{"compound": "CdF₆Nb", "space_group": "Fm3̄m", "system": "in the unit cell of PbNbF₆", "method": "DFT (r2SCAN)", "remark": "doubtful: two programs disagree under PBEsol", "average DOS within approximately ±0.2 eV of the Fermi level [states/eV per atom]": 1.987}
{"compound": "CdGeNSr₂", "space_group": "P2₁/m", "method": "DFT (r2SCAN)", "minimum first-shell coordination distance d_min of Cd [Å]": 2.175, "longest center-to-vertex distance in the Cd coordination polyhedron [Å]": 2.175}